Calculated properties

trigonal Au3Bi5Sb [P31m], (10-10) facet, 17.6 Å thick film
functional: GGA-PBEsol
mean distance to the nearest neighbour: 2.849 Å
distance between the film's outermost nuclei: 16.05 Å
shortest distance between two atoms: 2.769 Å